monoclinic C12H12I2N2Zn (C2/c) by r2SCAN+rVV10 → b-axis hole effective mass 1.4 mₑ, hole effective mass along the a axis 5.6 mₑ
triclinic C6H12N5NaO5 (P-1) by hybrid DFT (HSE06) → calculated smallest direct band-gap energy Eg,dir 3.84 eV, calculated Eg (with SOC) 3.81 eV
trigonal Li2MgO8P2Ra (P-3) by DFT (r2SCAN) → shortest P–O bond length 1.52 angstrom, shortest Li–O bond length 1.91 angstrom, shortest Mg–O bond length 2.08 angstrom, shortest Ra–O bond length 2.95 angstrom
trigonal Cl6NpPbTl (P-31c) by r2SCAN+rVV10 → E_form -1.80 eV per atom
KLa2CuS4 (Cmcm) by r2SCAN+rVV10 → electron DOS mass mde 1.0 mₑ, electron effective density of states (Nc) at 300 K 2.5e+19 cm⁻³, energy separation to the next conduction band 0.00 eV, effective mass of a hole (m*h) 2.2 mₑ, valence-band density-of-states effective mass 3.3 mₑ, effective valence band density of states (300 K) 1.5e+20 cm⁻³
Na2MgNpSe4 (P2/m) by DFT (r2SCAN) → electron DOS mass mde 8.5 mₑ, electron effective density of states (Nc) at 300 K 6.2e+20 cm⁻³, energy separation to the next conduction band of the same spin 0.00 eV, effective mass of a hole (m*h) 1.7 mₑ, valence-band density-of-states effective mass 3.0 mₑ, effective valence band density of states (300 K) 1.3e+20 cm⁻³
monoclinic Ba3Rh2Sn4 (C2/m) by DFT (r2SCAN) → reflectance at 450 nm 41 %, reflectance at 550 nm 44 %, reflectance at 633 nm 45 %, reflectance at 650 nm 45 %
orthorhombic Co2Ta3Zr (Fmm2) by DFT (r2SCAN) → width of the photon-energy range with hyperbolic dispersion 0.00 eV, interband ε2 averaged over 800–2500 nm 59
orthorhombic Ga8In3Zn3 (Immm) by DFT (r2SCAN) → worst-axis ρ0λ 12.5 ×10⁻¹⁶ Ω m²
Rh2SnSb (P21/m) by DFT (r2SCAN) → stiffness coefficient c11 254 GPa, stiffness coefficient c12 127 GPa, stiffness coefficient c13 115 GPa, stiffness coefficient c22 207 GPa, stiffness coefficient c23 102 GPa, stiffness coefficient c33 175 GPa
tetragonal Ba2Bi4MgZn (I-4m2) by r2SCAN+rVV10 → unscreened Drude plasma energy 3.58 eV, smallest eigenvalue of the unscreened plasma frequency tensor 0.30 eV, lowest plasmon frequency 1.59 eV, optical transparency window width ΔE above the plasmon 0.00 eV, solar absorptivity of the opaque material 53 %, luminous transmittance T_lum for a 10 nm thin film 42 %
Pb3MnBr8 (C222) by r2SCAN+U+rVV10 → ⟨V_Bader⟩(Pb) 25.1 Å³, ⟨V_Bader⟩(Mn) 12.5 Å³, ⟨V_Bader⟩(Br) 40.1 Å³